We ran PBEsol on intermetallic Nb₆Cd₃Ag in Amm2, no. 38 and found that its volume per atom is 18 Å3/atom.